First-principles data

Within r²SCAN molecular dynamics, the recoil ejection of Cl from the surface of initially adsorbate-free Al(111) slab with Cl added at an areal density of 1.2 nm⁻² (outward normal impulse on an outermost chlorine atom bound to 1 surface aluminum atom, recoil energy 4.799 eV, one trajectory in a 0.83 nm² simulation cell at 0 K) (remark: the fragment may still share charge with the slab where its flight was stopped) is found to have a chlorine height increase Δh at 104.15 fs of 3.54 Å.

Within r²SCAN molecular dynamics, the recoil ejection of Cl from the surface of rearranged form of bare β-Ga2O3(010), then modified (O replaced by 2 Cl: 0.7 per nm²) (outward normal impulse on an outermost chlorine atom bound to the surface via 2 gallium neighbors, recoil energy 5.854 eV, one trajectory in a 1.37 nm² simulation cell at 0 K) is found to have a chlorine height increase Δh at 98.21 fs of 3.57 Å.